With GFN1-xTB (tight binding), we obtain for 6H-SiC [P63mc] (started as P63mc (form 2)) an E − E(P3m1) of -475.4 meV per atom.